Computed values

an O vacancy holding one H in amorphous In-La oxide (In:La = 5:1) (mean over sites, Fermi level at the conduction band minimum, against ½O2 and ½H2) was studied in DD-PBE0 (remark: a learned potential made the glass; not checked against measurements; some of its traps are shallow in r2SCAN, and may ionise in a larger cell), where its formation energy (charge -1) equals 4.24 eV.
Within rev-vdW-DF2, the reaction Cu(hfac)(cod)(g) + 21/4 N2O(g) → Cu(s) + cod(g) + 5/4 CF4(g) + 7/2 CO2(g) + 1/4 CO(g) + 21/4 N2(g) + HF(g) (cod: 1,5-cyclooctadiene, hfac: hexafluoroacetylacetonate) (remark: this method missed its lab check, putting depositions too far uphill) is found to have an electronic reaction energy of -13.18 eV, a reaction free energy with each gas at 1 bar (200 °C) of -17.87 eV, a reaction free energy with each gas at 1 bar (300 °C) of -18.76 eV and a reaction free energy with each gas at 1 bar (400 °C) of -19.65 eV.
An O atom (bonded to 1 In and 2 Ga; 3.90 Å from the defect) at interstitial H (charge +1; as a hydroxyl; nearest metals Ga at 2.5 Å, Zn at 2.5 Å, Zn at 2.6 Å, In at 2.8 Å and Ga at 3.0 Å) in amorphous indium gallium zinc oxide with an atomic ratio of In:Ga:Zn = 1:2:1 was studied in DFT (r2SCAN) (remark: not checked against measurements; a learned potential made the glass; without the cell's charged background, about 0.2 eV higher per unit of positive charge; with the core hole its sign may differ), where its initial-state O 1s binding-energy shift (relative to its element's mean in the defect-free film) equals -0.21 eV and its initial-state O 1s binding-energy shift (relative to the same atom without the defect) equals -0.01 eV.
Within r2SCAN ΔSCF on r2SCAN+rVV10 geometries, an I atom (bonded to In; accepting an H bond from O; one of 3 alike) of intact adsorbed InI3 on α-cristobalite SiO2(101) with 4.9 single silanols per nm² (coverage 0.61 per nm²) (remark: not checked against measurements) is found to have a core-level I 3d5/2 binding-energy shift (relative to I bonded to In in gaseous InI3) of -0.82 eV, an initial-state part of the I 3d5/2 shift (relative to I bonded to In in gaseous InI3) of -0.33 eV and a final-state (screening) part of the I 3d5/2 shift (relative to I bonded to In in gaseous InI3) of -0.49 eV.
Within HSE06 + one-dimensional multiphonon theory, an interstitial hydrogen atom (H_i) in zinc selenide (ZnSe) (net spin 1 μB at charge 0 and 0 μB at charge -1) (remark: one charge is never the lowest (negative U); such values missed their lab check badly, and real capture can be far faster) is found to have a direct multiphonon capture cross-section at 300 K (electron capture at charge 0) of 3.9e-14 cm², a direct multiphonon capture cross-section at 150 K (electron capture at charge 0) of 2.3e-14 cm², a direct multiphonon capture cross-section at 450 K (electron capture at charge 0) of 4.4e-14 cm², a direct multiphonon capture coefficient at 300 K (electron capture at charge 0) of 1.3e-06 cm³/s and an activation energy of the capture cross-section near 300 K (electron capture at charge 0) of 0.01 eV.
An O atom (bonded to 4 In at 2.07 to 2.60 Å) in In2O3 in the amorphous phase (defect-free, quenched sample 5) was studied in HSE06 on r2SCAN geometries (remark: such values missed their lab check; a learned potential made the glass), where its quadrupole coupling C_Q of ¹⁷O equals -2.42 MHz.
Within ωB97M-V/SMD//B3LYP-D4, aq. HO2⁻ oxidation of SiF3-Ge(GeH3)3 (Si-Ge bond, cluster model for SiGe) (3 further explicit waters, etchant at 1 mol/L, multistep oxidation) (remark: this method missed its lab check) is found to have an electronic energy of the reactant complex relative to the separated reactants of -31.1 kJ/mol, an electronic energy of the intermediate relative to the separated reactants (adduct) of -123.1 kJ/mol, an electronic energy of the second transition state relative to the separated reactants (Ge-O forms, Si-Ge breaks, O-O breaks and H transfer) of -79.2 kJ/mol and an electronic energy of the product complex relative to the separated reactants of -582.5 kJ/mol.
Cd on Ga's site in beta-Ga2O3 (C2/m) (charge 0, spin 1/2, on the Ga site with 6 O at a mean 2.00 Å, about C1 symmetry, nucleus: Ga with 4 O at 1.82 to 1.88 Å, 1.88 Å from the atom with the most spin) was studied in PBEsol on HSE06 geometries, where its quadrupole coupling eQVzz/h of ⁶⁹Ga equals 14.2 MHz and its net spin on the atom (in its Voronoi cell) equals -0.001 electrons.
An interstitial iridium atom (Ir_i) in corundum (aluminum oxide) (charge 0, spin 1/2, about C1 symmetry, nucleus: Al with 5 O at 1.80 to 2.02 Å, 2.4 Å from the atom with the most spin) was studied in PBEsol on HSE06 geometries (remark: this charge is never the stable one; the sign means little, as η is near 1), where its quadrupole coupling eQVzz/h of ²⁷Al equals 6.92 MHz.
Cu on Hf's site in HfSiO4 (I41/amd) (net spin 4 μB at charge +1 and 3 μB at charge 0) was studied in DFT (r2SCAN) (remark: the same atoms are lower as another defect; the spin is unsure; one charge would lose its carrier to a band; this method missed its lab check), where its transition level above valence band (+1/0) equals -0.09 eV and its transition level below conduction band (+1/0) equals 6.09 eV.
An interstitial nitrogen atom (N_i) in ditungsten carbide (W2C) (No. 162) (most stable site, N taken from NH3 with release of H2) was studied in RPBE on rescaled r2SCAN geometries (remark: not checked against measurements; the lowest interstitial has a host atom off its site, which may take a high barrier to reach; in the undisturbed crystal it would dissolve less, bind to vacancies more strongly and perhaps move faster), where its solution energy (without zero-point energy) equals 2.25 eV and its solution energy (with zero-point energy from r2SCAN) equals 1.84 eV.
Within PBEsol on rescaled r2SCAN geometries, an excess fluorine atom in a-Cu50Ta50 (in one cell, at the most stable site, with nearby atoms Ta 2.14, Ta 2.17, Ta 2.24, Ta 2.53 Å away, without zero-point energy) (remark: not checked against measurements; a learned potential made the glass) is found to have a solution energy at the most stable site (per atom, from F2 gas) of -2.03 eV.
the reaction Al(N(CH3)2)2(MeCp)* → Al(N(CH3)2)(MeCp)* + N(CH3)2* on Al-terminated D023-ZrAl3(110) was studied in r2SCAN+rVV10//rev-vdW-DF2 (remark: the same calculation in rev-vdW-DF2 missed its lab check), where its activation barrier from the adsorbed reactant equals 0.55 eV and its energy of the transition state relative to the gas-phase reactant equals -2.67 eV.
A Ga atom (bonded to 4 O at 1.81 to 1.86 Å) in amorphous In-Ga oxide (In:Ga = 1:2) (defect-free, quenched sample 8) was studied in HSE06 on r2SCAN geometries (remark: such values missed their lab check; a learned potential made the glass), where its quadrupole coupling C_Q of ⁷¹Ga equals 14.4 MHz.
A Zn atom (bonded to 2 Ge of the surface) of the adsorbed product of the step ZnEt* → Zn* + Et* (earlier: ZnEt2 dissociates at its bond to Et) on bare Ge(100), with buckled dimers (p(2×2)) (coverage 0.78 per nm²) was studied in r2SCAN ΔSCF on r2SCAN+rVV10 geometries (remark: its lab check passed, but had no case like this; its calibration, in a metal, may not carry over; the product may have lower forms), where its core-level Zn 2p3/2 binding energy (from the vacuum level of the adsorbate-free surface, calibrated to one measured line) equals 1026.99 eV.
cyclo[CH(SiI2)CHCHCHCH] adsorbed on Mo/Si-terminated tetragonal MoSi2(110) was studied in rev-vdW-DF2 (remark: some starts fell apart, so it may be short-lived), where its shortest bond from adsorbate I to surface Mo equals 2.90 Å, its shortest bond from adsorbate Si to surface Mo equals 2.48 Å, its shortest bond from adsorbate Si to surface Si equals 2.85 Å, its shortest bond from adsorbate C to surface Mo equals 2.34 Å, its shortest bond from adsorbate C to surface Si equals 1.95 Å and its longest I-Si bond length within the adsorbate equals 2.88 Å.
An In atom (bonded to 5 O; to 4 O without the defect; 2.55 Å from the defect) at interstitial H (charge +1; as a hydroxyl; nearest metals In at 2.6 Å, Zn at 2.6 Å, In at 2.6 Å, In at 2.7 Å and In at 3.2 Å) in amorphous In-Zn-O with In:Zn = 1:1 was studied in DFT (r2SCAN) (remark: not checked against measurements; a learned potential made the glass; without the cell's charged background, about 0.2 eV higher per unit of positive charge; with the core hole its sign may differ), where its initial-state In 1s binding-energy shift (relative to its element's mean in the defect-free film) equals 0.31 eV and its initial-state In 1s binding-energy shift (relative to the same atom without the defect) equals -0.17 eV.
near-interface C_Si–H complex in SiO2/Si(001) model 3 (3.6 Å into the Si from interface 1) was studied in HISS (remark: one site in one model; shallow levels aren't counted), where its stable charge with the Fermi level at the VBM of Si equals 1 e and its stable charge with the Fermi level at the CBM of Si equals -1 e.
a threefold-coordinated Ga atom with one dangling bond and three N neighbours, near the interface between SiO2 and the polar faces of GaN (0.7 Å into the GaN from interface 1, the Ga face, (0001), of GaN against SiO2, total charge 0, reaction: among the atoms of Ga-H + HF, a step that breaks Ga-H and F-H and forms Ga-F, Ga-H and H-H) was studied in HISS (remark: one path at one site in one model; a more direct path may be much lower; an end point may not be fully relaxed; the path dips below its end; not checked against measurements), where its reverse barrier equals 0.05 eV.
Within r2SCAN+rVV10, a vacuum-separated Hf0.5Zr0.5O2 (-111) slab containing 6 cation layers and constructed from the monoclinic structure (space group P21/c) (Hf and Zr in alternate planes, bare, doped with 1 Ti for Hf per 44 Å² cell, dopants in the middle layers) (remark: not checked against measurements) is found to have a mean change on doping in the bond vectors of cation layer 1 (counted from the surface, mean of both faces) of 0.01 Å, a mean change on doping in the bond vectors of cation layer 2 (counted from the surface, mean of both faces) of 0.03 Å and a mean change on doping in the bond vectors of cation layer 3 (counted from the surface, mean of both faces) of 0.05 Å.
Within transition-state theory on RPBE with PBEsol's prefactor, an individual Ta atom on the (211) surface of W (remark: the same calculation in r2SCAN+rVV10 missed its lab check on barriers; the prefactor is assumed, and may be tenfold off) is found to have a rate per path of exchange with a surface atom (25 °C) of 9.7e-21 s⁻¹, a rate per path of exchange with a surface atom (100 °C) of 3e-14 s⁻¹, a rate per path of exchange with a surface atom (250 °C) of 7.5e-07 s⁻¹ and a rate per path of exchange with a surface atom (400 °C) of 0.0095 s⁻¹.
Within hybrid DFT (HSE06), a titanium–boron defect pair (Ti_Mg–B_Mg) in magnesium oxide (MgO) (charge -1, spin 1, about Cs symmetry) is found to have a net spin on all the B atoms of 0.38 electrons, a net spin on all the Mg atoms of 0.04 electrons, a net spin on all the O atoms of 0.28 electrons and a net spin on all the Ti atoms of 1.30 electrons.
An Al atom (bonded to 4 O at 1.72 to 1.90 Å; 3.2 Å from the defect's centre; 5.9 Å into the amorphous Al2O3 from the other interface) at an O vacancy (charge +2; 6.7 Å into the amorphous Al2O3 from the interface) in a stack of Al2O3-on-silicon system with (001) substrate orientation was studied in PBEsol ΔSCF on HSE06 geometries (remark: atoms' shifts narrowly missed their lab check; one small model of the interface; includes a wider rearrangement of the stack; atoms move off their sites; a final state kept from drawing electrons into an empty level; the frozen core made Al's shifts 12% off in test molecules), where its core-level Al 2p binding-energy shift (relative to the same atom without the defect) equals 1.15 eV, its initial-state part of the Al 2p shift (relative to the same atom without the defect) equals 1.24 eV and its final-state (screening) part of the Al 2p shift (relative to the same atom without the defect) equals -0.09 eV.
Within hybrid DFT (HSE06), a magnesium–boron defect pair (Mg_Si–B_C) in 4H-silicon carbide (4H polytype, charge 0, spin 1/2, on the hexagonal site of Si and the quasi-cubic site of C, about C1 symmetry, nucleus: Mg with 3 C at 2.05 to 2.15 Å and 1 B at 2.29 Å, part of the defect, 2.15 Å from the atom with the most spin) (remark: this charge is never the stable one; the isotropic part lacks core polarization) is found to have an isotropic ²⁵Mg hyperfine coupling a of 12.5 MHz and an axial ²⁵Mg hyperfine coupling b (A∥ = a + 2b) of -3.29 MHz.
An O atom (neighbours Zn at 1.95 Å (which has 4 O), Zn at 2.07 Å (3 O), In at 2.24 Å (5 O), In at 2.30 Å (6 O); 2.66 Å from the defect) at an O vacancy with one H 2.7 Å away (charge 0; as H on metal; the missing O was bonded to 1 In and 3 Zn; the metals nearest to the vacant site are Zn at 1.9 Å, Zn at 2.0 Å, In at 2.2 Å, Zn at 2.2 Å and Zn at 3.1 Å) in amorphous In-Ga-Zn oxide (In:Ga:Zn = 5:1:6) was studied in HSE06 on r2SCAN geometries (remark: a learned potential made the glass; it may ionize in a larger cell; this form is never the stable one in HSE06), where its net s spin on the atom (in its PAW sphere) equals 0.005 electrons and its net p spin on the atom (in its PAW sphere) equals 0.025 electrons.
Within DFT (r2SCAN), AlSb (F-43m) with O on 1.56% of the Sb sites (2.7×10²⁰ cm⁻³) (periodic array of neutral dopants, at the undoped r2SCAN+rVV10 lattice, site symmetry 3m) (remark: not checked against measurements) is found to have a mean nearest-neighbor distance of O of 2.313 Å, a shortest nearest-neighbor distance of O of 1.917 Å, a longest nearest-neighbor distance of O of 3.500 Å, a displacement of O from the lattice site of 0.77 Å, a magnetic moment per dopant of 1 μB and a mean nearest-neighbor distance of the replaced atom in the undoped host of 2.667 Å.
(CH3)3CNH2* → CH3C(CH2)(CH3)NH2* + H* on Ru(0001) precovered with 7.9 CO/nm² (1.02 nm² cell) was studied in harmonic transition-state theory on optB88-vdW//rev-vdW-DF2 (remark: the same calculation in rev-vdW-DF2 missed its lab check on clean surfaces' barriers; any barrier to entering the layer is left out; may be too fast, as any rise to the separated fragments isn't counted), where its log10 of the reaction probability per collision from the gas (300 °C, if the layer doesn't block it) equals 0.0.
Within ωB97X-D3(BJ), the transition state of the gas-phase abstraction Ti(CH3)Cl3 + Cl → Ti(CH2)Cl3 + HCl (doublet path) is found to have a magnitude of the imaginary frequency of 1278 cm-1, a C-Cl distance (additional bond between the two reactants) of 2.83 Å, a C-Cl Mayer bond order (additional bond between the two reactants) of 0.13, a total Hirshfeld charge on the first reactant's atoms of 0.15 e and a net spin population on the first reactant's atoms of 0.61.
MoO2F2 + SiH2I2 → MoO2FI + SiH2FI (gas-phase ligand exchange) was studied in PBE0-D3(BJ)//ωB97X-D3(BJ) (remark: not checked against measurements), where its activation enthalpy at 298 K (from separated reactants, singlet path) equals 38.2 kJ/mol.
Within DFT (r2SCAN), interstitial H at the perfect screw dislocation in BN (F-43m) (Burgers vector 1/2⟨110⟩, line along ⟨110⟩, lowest core structure found, one defect per 10.2 Å of line) (remark: not checked against measurements) is found to have a transition level above the bulk valence band (+1/0, at the core) of 2.35 eV, a transition level above the bulk valence band (0/-1, at the core) of 2.83 eV, a transition level above the bulk valence band (+1/0, in the bulk) of 3.25 eV and a transition level above the bulk valence band (0/-1, in the bulk) of 3.45 eV.
A strontium–sulfur defect pair (Sr_Hf–S_O) in monoclinic hafnia (No. 14) (charge -1, spin 1/2, on the O site with 3 Hf at a mean 2.08 Å, about C1 symmetry, nucleus: O with 3 Hf at 2.09 to 2.15 Å, 2.56 Å from the atom with the most spin) was studied in DD-PBE0 on HSE06 geometries (remark: this charge is never the stable one; the sign means little, as η is near 1), where its quadrupole coupling eQVzz/h of ¹⁷O equals 1.40 MHz.
C_Si + H near the SiO2/4H-SiC interface on the (11-20) face (0.9 Å into the 4H-SiC from interface 1) was studied in hybrid DFT (HSE06) (remark: one site in one model; a metastable level; its depth differs with its charge; this method missed its lab check), where its transition level above valence band of 4H-SiC (+1/0) equals 2.12 eV and its transition level above valence band of 4H-SiC (0/-1) equals 1.39 eV.